Computed values

## cubic perovskite MoBaO3
r²SCAN+rVV10 results
bulk modulus K: 190 GPa

## orthorhombic Ir4Si in Cmmm
DFT-r2SCAN results
V/N: 15 Å^3/atom

## rhombohedral Au6Th3Ba3Sb8 in R3
r²SCAN+rVV10 results
shear modulus G: 36 GPa
elastic modulus (E): 93 GPa

## trigonal HfSeS in P3m1
HSE06 with spin-orbit coupling where it matters results
effective mass of electrons: 0.59 m_0

## rhombohedral ordered Ta0.5Nb0.5S2 in R3m
optB86b-vdW results
ΔE_f: -1.1 eV atom⁻¹

## tetragonal NbZrC2 in P4/nmm
DFT-r2SCAN results
ΔE_f: -0.8 eV atom⁻¹

## Cu8Si29Se11 in Pmm2
DFT-r2SCAN results
V/N: 20 Å^3/atom

## triclinic SnCd3Cu9Sb3S13 in P1
DFT-HSE06 results
calculated band gap E_g: 2.0 eV

## orthorhombic Cu3Sc2Sb3 in Imm2
DFT-r2SCAN results
shear modulus G: 49 GPa
elastic modulus (E): 122 GPa

## beta-NaFeO2-type lithium thioindate
DFT-r2SCAN results
bulk modulus K: 40 GPa

## MoOs3B4 in P-6m2
DFT-r2SCAN results
V/N: 10 Å^3/atom

## cubic NbSrO3 (221)
DFT-r2SCAN results
E_surf: 1.4 J/m²

## rhombohedral ScAuS2 in R-3m
r²SCAN+rVV10 results
shear modulus G: 17 GPa
elastic modulus (E): 48 GPa

## K4Pt3S5 in P63/mcm
DFT-r2SCAN results
shear modulus G: 12 GPa
elastic modulus (E): 31 GPa

## Mo2SiSe4S2 in P-3m1
r²SCAN+rVV10 results
V/N: 20 Å^3/atom

## rhombohedral Pt3Te2 in R-3m
r²SCAN+D4 results
bulk modulus K: 61 GPa